When InSeI [P3m1] is calculated with DFT (r2SCAN), the r²SCAN energy gap without spin-orbit interaction is 1.70 eV.
When strontium aluminum fluoride [C2/c] is calculated with DFT (r2SCAN), the r²SCAN energy gap without spin-orbit interaction is 7.88 eV.
We ran DFT (r2SCAN) on BCa3O3P [P63/mmc] and found that its r²SCAN energy gap without spin-orbit interaction is 2.98 eV.
We ran DFT (r2SCAN) on K3ScU2O9 [P-3m1] and found that its r²SCAN energy gap without spin-orbit interaction is 2.08 eV.
When Br10NiY6 [P-1] is calculated with DFT (r2SCAN), the r²SCAN energy gap without spin-orbit interaction is 0.58 eV.
We ran DFT (r2SCAN) on Ag2BaCl8 [I422] and found that its r²SCAN energy gap without spin-orbit interaction is 0.80 eV.
When Rb2H2P2O6·2H2O [P21/c] is calculated with DFT (r2SCAN), the r²SCAN energy gap without spin-orbit interaction is 5.75 eV.
We ran DFT (r2SCAN) on SbO(SO4) [P-1] and found that its r²SCAN energy gap without spin-orbit interaction is 2.36 eV.
When C16H15NOS [P1] is calculated with DFT (r2SCAN), the r²SCAN energy gap without spin-orbit interaction is 2.06 eV.
We ran DFT (r2SCAN) on K2Se3Ti [C2/c] and found that its r²SCAN energy gap without spin-orbit interaction is 1.17 eV.
We ran DFT (r2SCAN) on Cl5Rb2STa [I4mm] and found that its r²SCAN energy gap without spin-orbit interaction is 2.50 eV.
We ran DFT (r2SCAN) on As2CaCdSr [Cmc21] and found that its r²SCAN energy gap without spin-orbit interaction is 1.18 eV.